Calculated properties

Calculations on ordered Cu3In0.5Ga0.5 (P-6m2) with r²SCAN+D4 yield a density of states within about 0.4 eV of the Fermi level of 0.296 states/eV per atom.
With r²SCAN+SOC, we obtain for Sb substituting for Si in Y5Si3 (P63/mcm) (1 in 12) a density of states within about 0.4 eV of the Fermi level of 0.575 states/eV per atom.
With BLYP, we obtain for a neutral Au_{Ge} center in SrAuAl4Ge2 (R-3m) (32 atoms per supercell) a density of states within about 0.4 eV of the Fermi level of 0.242 states/eV per atom.
With SOGGA, we obtain for Zr3Pt5 (P4/mmm) a density of states within about 0.4 eV of the Fermi level of 0.468 states/eV per atom.
Calculations on Sc4CNS2 (P2/m) with DFT-PBEsol yield a density of states within about 0.4 eV of the Fermi level of 0.242 states/eV per atom.
With MS-B86bl, we obtain for a Na_{Fe} center in tetragonal iron disilicide (Na doping level: 25%) a density of states within about 0.4 eV of the Fermi level of 0.255 states/eV per atom, a spin polarisation near the Fermi level of 37.86 %, a net spin moment of the cell of 2.986 μB and a largest spin moment on one atom of 1.193 μB.
Calculations on a neutral C_{B} center (next to 2 B and 1 C) in LuB2C (Pbam) (32 atoms per supercell) with DFT-HSE06 yield a density of states within about 0.4 eV of the Fermi level of 0.157 states/eV per atom.
Calculations on Ge substituting for Ir (site 1 of 2) in TaIr (Pmma) (1 in 12) with r²SCAN+D3(BJ)-ATM yield a density of states within about 0.4 eV of the Fermi level of 0.685 states/eV per atom.
Calculations on NpS2 (P4/nmm) with DFT-PBEsol yield a density of states within about 0.4 eV of the Fermi level of 1.883 states/eV per atom, a spin polarisation near the Fermi level of 84.52 % and a largest spin moment on one atom of 3.254 μB.
Calculations on C15 LaRh2 with rev-vdW-DF2 yield a density of states within about 0.4 eV of the Fermi level of 0.742 states/eV per atom.
Calculations on a neutral V_{Zn} center (site 1 of 4) in ordered Sr0.25Ca0.75Zn2 (P3m1) (36 atoms per supercell) with r²SCAN+SOC yield a density of states within about 0.4 eV of the Fermi level of 0.467 states/eV per atom.
Calculations on a neutral V_{Te} center (site 2 of 2) in Y6Sb2AsTe3 (P-1) (36 atoms per supercell) with DFT-r2SCAN yield a density of states within about 0.4 eV of the Fermi level of 0.384 states/eV per atom.